NiPd2RuSi4 in Pm, uniaxial [010] strain of -1% by PET-MAD-S 1.6 (machine-learned potential) -> cell volume per atom 13.6 Å^3/atom